formula; symmetry; case; functional; remark; result
Zn/Sb co-substituted rutile TiO2 (4 Zn and 8 Sb per 12 f.u., each replacing one Ti); -; lowest-energy configuration found, zero stress, space group P42/mnm, axes of the ideal rutile cell with a ≤ b; PBEsol; "the same calculation in r2SCAN+rVV10 missed its lab check; undoped rutile TiO2 comes out much too soft"; "soft-mode wavenumber along a 170 cm⁻¹; soft-mode frequency ω_s in the b direction 170 cm⁻¹; soft-mode wavenumber along c 440 cm⁻¹"
monoclinic ZrO2; -; substitutional Se on the O site (Se_O), charge +3, spin 1/2, on the O site with 3 Zr at a mean 2.09 Å, about C1 symmetry, nucleus: O with 1 Se at 1.90 Å and 3 Zr at 2.23 to 2.26 Å, 1.9 Å from the atom with the most spin; HSE06; this charge is never the stable one; "¹⁷O isotropic hyperfine coupling constant -21.7 MHz; A_dip(¹⁷O) (A∥ = A_iso + 2A_dip) -15.7 MHz; ¹⁷O quadrupolar coupling constant C_Q -6.30 MHz; quadrupolar asymmetry parameter η_Q 0.20; Voronoi spin population of the atom 0.086 electrons; spin-up minus spin-down s occupation in the atom's PAW sphere 0.003 electrons"
unmodified copper (100); -; ordered monolayer of the carboxylic acid C13H23F3O2 (R-COOH → RCOO* + ½ H2, R = 12,12,12-trifluorododecyl), 3.94 molecules/nm², 1 per cell; rev-vdW-DF2; this kind of calculation missed its lab check; d_SAM (top uncoated-surface atom to top adsorbate atom, excl. H) 13.9 angstrom
hydroxylated monoclinic HfO2(001), with 7.6 bridging OH per nm²; -; band of the Mo-O stretch of O bonded to Mo (one mode per cell) at the reacting site after the step O-H* + MoO2Cl2 → O-MoO2Cl* + HCl, 1.1 nm² cell; PBEsol; "such values missed their lab check in r2SCAN+rVV10; the product may have lower forms"; harmonic frequency ω 977 cm⁻¹
amorphous gallium-zinc oxide (1:5 Ga:Zn); -; "O atom (bonded to 1 Ga and 3 Zn; 3.56 Å from the defect) at an O vacancy holding one H (charge -1; as H on metal; the missing O was bonded to 2 Ga and 1 Zn; nearest metals Ga at 1.4 Å, Ga at 1.6 Å, Zn at 1.7 Å, Zn at 3.2 Å and Zn at 3.3 Å)"; LAK on r2SCAN geometries; "such values missed their lab check; a learned potential made the glass; it may ionize in a larger cell; metals trap two of the electrons, and in HSE06 such forms are almost never as stable as charge +1"; ¹⁷O quadrupolar coupling constant C_Q 3.77 MHz
N solute at the Σ5(210)[001] STGB in fcc Ag; -; lowest-energy interstitial site, one solute atom per 0.75 nm²; r2SCAN; this method missed its lab check; ΔE_seg from a bulk Ag interstitial site (negative = attractive) -0.42 eV
a-In–Ga–Zn–O with cation ratio In:Ga:Zn = 3:1:1; -; "O atom (bonded to 2 In and 2 Ga; to 2 In and 1 Ga without the defect; 3.81 Å from the defect) at interstitial H (charge -1; as a hydroxyl; nearest metals In at 2.4 Å, In at 2.7 Å, In at 2.7 Å, In at 3.0 Å and Ga at 3.2 Å)"; LAK on r2SCAN geometries; "such values missed their lab check; a learned potential made the glass; the structure isn't a minimum in HSE06; it may ionize in a larger cell; metals trap two of the electrons, and in HSE06 such forms are almost never as stable as charge +1"; ¹⁷O quadrupolar coupling constant C_Q 2.33 MHz
amorphous Al2O3 with 7.2 OH groups/nm²; -; "surface O atom (bonded to H and 2 Al, and to Mg of the adsorbate; donating an H bond to O; 1.3 Å below the adsorbate-free surface's top heavy atom) beside adsorbed MgCp2 (with a ligand detached from its metal), 0.90 nm⁻² coverage"; r2SCAN+rVV10; "one small patch, and a learned potential made the glass; the surface is metastable, as it has a lower form; partly dissociated, with a bond stretched by over 18%; a bond of the surface opens"; "d(O–H) 0.99 angstrom; minimum bond distance r_min(O–Al) 1.88 angstrom; largest bond length d(O–Al) 1.93 angstrom; oxygen–magnesium bond distance to the adsorbate 2.19 angstrom; H···acceptor distance of the hydrogen bond donated to O 1.83 angstrom"
the aqueous cleavage of the Ti-O bond of TiF3-OTi(OH)3 (a cluster model of TiO2) by acid hydrolysis with H3O⁺; -; 3 further explicit waters, etchant at 1 mol/L, hydrolysis; LC-ωPBE-D3(BJ)/SMD//B3LYP-D4; "this method missed its lab check; the metal has fewer neighbors than in many solids, so may react far more easily than its film; the metal may hold too few waters; ωB97M-V's barriers on metals are below measured ones; forms with a further bridge, which can be much lower, were left out"; "maximum Gibbs energy rise from the reactants or any minimum to a later transition state at 25 °C 43.4 kJ/mol; common logarithm of the transition-state theory (TST) rate per bond per second in 1 molar etchant at 25 °C 5.2"
amorphous indium-zinc oxide (1:5 In:Zn); -; "O atom (bonded to 4 Zn; 3.93 Å from the defect) at interstitial H (charge -1; as a hydroxyl; nearest metals Zn at 2.5 Å, Zn at 2.6 Å, Zn at 2.6 Å, Zn at 2.7 Å and In at 2.7 Å)"; r2SCAN; "such values missed their lab check; a learned potential made the glass; it may ionize in a larger cell; metals trap two of the electrons, and in HSE06 such forms are almost never as stable as charge +1; includes a lasting rearrangement of the glass; the sign means little, as η is near 1"; "¹⁷O quadrupolar coupling constant C_Q 2.96 MHz; η_Q 0.93"
non-crystalline InGaZnO4 formed by cooling at 3 kelvin per picosecond; -; "In atom (bonded to 5 O; 3.70 Å from the defect) at an O vacancy holding one H (charge +1; as H on metal; the missing O was bonded to 2 In and 2 Zn; nearest metals Zn at 1.9 Å, In at 2.0 Å, Zn at 2.3 Å, In at 2.4 Å and Ga at 3.4 Å)"; LAK on r2SCAN geometries; "such values missed their lab check, which had only other elements; a learned potential made the glass"; QCC C_Q for In-115 -253 MHz
gaseous Ta(NtBu)H2; -; name: (tert-butylimido)dihydridotantalum; G0W0@ωB97X-D3(BJ)//ωB97X-D3(BJ); not checked against measurements; "ionization energy of occupied level 1, counted from the highest, degenerate levels grouped 7.4 eV; ionization energy of occupied level 2, counted from the highest, degenerate levels grouped 9.5 eV; ionization energy of occupied level 3, counted from the highest, degenerate levels grouped 9.6 eV; ionization energy of occupied level 4, counted from the highest, degenerate levels grouped 10.6 eV; ionization energy of occupied level 5, counted from the highest, degenerate levels grouped 11.6 eV; ionization energy of occupied level 6, counted from the highest, degenerate levels grouped 12.2 eV"
the gas-phase dissociative ionization e⁻ + TiCl3(hfac) → TiCl3 + hfac⁺ (rearranged) + 2 e⁻; -; hfac: hexafluoroacetylacetonato; B2GP-PLYP-D3(BJ)//ωB97X-D3(BJ); not checked against measurements; 0 K thermochemical limit for the reaction 14.09 eV
zinc-blende GaP; F-43m; interstitial S (S_i), most stable configuration on the diffusion path; HSE06; not checked against measurements; "P_min (q = 0), lowest principal value of the elastic dipole tensor P_ij (P > 0 for expansion) 4.7 eV; middle principal value of the elastic dipole tensor P_ij at q = 0 (positive = expands the crystal) 6.6 eV; elastic dipole tensor, max. principal value (q = 0, > 0 for expansion) 23.6 eV"
nitrided SiO2 on (001) silicon; -; "Si atom (bonded to 1 O at 1.66 Å, 1 S at 2.12 Å and 2 Si at 2.34 to 2.35 Å; bonded to the added S; 1.2 Å into the Si from the interface) at a regular Si-Si bond with added S (charge 0; 0.9 Å into the Si from the interface) in a stack"; r2SCAN ΔSCF on HSE06 geometries; "atoms' shifts narrowly missed their lab check; one small model of the interface; the frozen core made Si's shifts 12% too large in test molecules"; ΔBE (Si 2p, same atom, with defect minus without) 0.40 eV
Mo; Im-3m; complex of two chlorine atoms replacing two molybdenum atoms, supercell with 108 lattice sites; PBEsol on rescaled r2SCAN geometries; "not checked against measurements; the two sharing one site, which wasn't tried, may be lower; only an order of magnitude, with no vibrational entropy"; "log₁₀ K_pair at 100 °C (dilute-limit equilibrium ratio of pair concentration to the product of isolated-solute concentrations, all per host atom) 10.7; log₁₀ K_pair at 400 °C (dilute-limit equilibrium ratio of pair concentration to the product of isolated-solute concentrations, all per host atom) 6.0"
wurtzite AlN; -; complex of substitutional Ca on the Al site and interstitial H (Ca_Al–H_i), N↑ − N↓ equivalent to 1 μB at q = +1 and 0 μB at q = 0; HSE06; -; "(0/+1) donor level above the valence band 0.49 eV; (0/+1) donor level below the conduction band 5.10 eV"
ordered Hf0.5Zr0.5O2; Pc; complex of substitutional Al on the Zr site and an O vacancy (Al_Zr–V_O), polar orthorhombic phase, Hf and Zr in alternate (001) planes, charge 0, spin 1/2, on the O site with 2 Hf and 2 Zr at a mean 2.19 Å, about C1 symmetry, nucleus: Zr with 6 O at 2.04 to 2.24 Å, with the most spin; HSE06; "hardly checked against measurements for such a metal; the orbital term is left out, and may be large; the isotropic part lacks core polarization"; ⁹¹Zr dipolar hyperfine term T (A∥ = a_iso + 2T) -13.4 MHz
single interstitial W atom in a-GeSe; -; charge q = +2, E_F − E_VBM = E_g/2, mean of the per-cell minimum-energy sites; DD-PBE0 on r2SCAN geometries; "not checked against measurements; a learned potential made the glass; charge or spin leaves the guest in some cells; an electronic state is unsure"; E_sol (ref. free W atom) -6.49 eV
tetragonal SrTiO3; -; substitutional Tc on the Ti site (Tc_Ti), N↑ − N↓ equivalent to 2 μB at q = +1 and 3 μB at q = 0; r2SCAN; "the carrier changes its orbital on the way; depends on the cell's size; may include a distortion of the host itself; such barriers missed their lab check, and real ones can be far lower"; "classical barrier for electron capture at charge state +1 (configuration-coordinate diagram) 0.04 eV; Marcus electron-capture barrier, q = +1 0.04 eV; Marcus-theory energy barrier to hole capture, initial charge 0 0.05 eV"
solid Au(C9H18N2)(hmds) (C9H18N2 has SMILES CC(C)N1[C-]=[N+](C(C)C)CC1); -; 2 formula units per primitive cell of the C2/c molecular crystal; rev-vdW-DF2; "this method missed its lab check on differences between like compounds; probably too high, as the crystal has no thermal expansion or disorder"; subl. entropy (298 K, 1 bar) 272 J/(mol K)
amorphous In-Ga-Zn oxide (In:Ga:Zn = 1:4:1); -; "Ga atom (with a share of the trapped electrons; neighbours O at 1.94, 1.94, 1.95 and 2.22 Å; nearest metal Ga at 2.42 Å; 1.72 Å from the defect) at an O vacancy (charge 0; the missing O was bonded to 3 Ga; nearest metals Ga at 1.2 Å, Ga at 1.7 Å, Ga at 3.0 Å, Zn at 3.1 Å and Ga at 3.5 Å)"; LAK on r2SCAN geometries; "such values missed their lab check; a learned potential made the glass"; "gallium-71 quadrupolar coupling C_Q -19.9 MHz; η_Q 0.28"
Hf(CH2)(CH3)Cp2 adsorbed on Si-terminated HfSi(210) (axes b < c < a); -; -; rev-vdW-DF2; -; "net Bader charge of the adsorbate -0.94 e; work function change upon adsorption at one adsorbate per 2.14 nm² -0.76 eV; highest-frequency harmonic mode of the adsorbate 3154 cm⁻¹"
reaction IrCp(CO)2* + O* → Ir(cyclo[CCHCHCHCH])(CO)2* + OH* on Ir(211) precovered with 7.7 O per nm²; -; 1.82 nm² surface supercell; harmonic transition-state theory on r2SCAN+rVV10//rev-vdW-DF2; "the same calculation in rev-vdW-DF2 missed its lab check on clean surfaces' barriers; an adsorbed state may be short-lived; may be too fast, as any rise to the separated fragments isn't counted"; "200 °C forward rate constant per site at unit coverages, log10(k/s⁻¹) 1.2; 300 °C forward rate constant per site at unit coverages, log10(k/s⁻¹) 3.3; 400 °C forward rate constant per site at unit coverages, log10(k/s⁻¹) 4.8"